Simulation summary

glassy SiO<sub>2</sub>, one HF molecule, at one cell's bottleneck, in a ring of 10 Si and 10 O atoms, centred 2.34 Å from the nearest atom of the undisturbed glass, closest contact H to O 1.68 Å
functional: rev-vdW-DF2 on r2SCAN+rVV10 geometries
remark: not checked against measurements; a learned potential made the glass
bottleneck energy of the easiest permeation path through the glass, relative to the permeant in vacuum: 0.11 eV
overall diffusion barrier along the optimal minimum-energy path (MEP) through the glass, referenced to the lowest-energy site: 0.50 eV